Calculated properties

compound; space group; system; theory; remark; result
2H-AlN; -; iron substitutional on aluminum (Fe_Al), charge -1, spin 2, about Cs symmetry, nucleus: Al with 4 N at 1.84 to 1.91 Å, 3.13 Å from the atom with the most spin, mean of 2 alike; hybrid DFT (HSE06); -; "²⁷Al quadrupolar coupling constant -4.67 MHz; asymmetry parameter η 0.40; ∫(ρ↑ − ρ↓) dV over the atom's Voronoi cell 0.007 electrons; l = 0 projected spin population in the atom's PAW sphere 0.001 electrons; integrated p spin density inside the atomic PAW sphere 0.001 electrons; d-projected spin magnetization within the atom's PAW sphere 0.002 electrons"
θ-Al2O3; C2/m; N on O's site next to a vacancy of Al, charge -1, spin 1/2, on the Al site with 4 O at a mean 1.77 Å and the O site with 3 Al at a mean 1.79 Å, about C1 symmetry, nucleus: Al with 3 O at 1.74 to 1.78 Å and 1 N at 1.89 Å, 1.89 Å from the atom with the most spin; r²SCAN on HSE06 geometries; this charge is never the stable one; "²⁷Al quadrupolar coupling constant 10.7 MHz; ∫(ρ↑ − ρ↓) dV over the atom's Voronoi cell 0.006 electrons"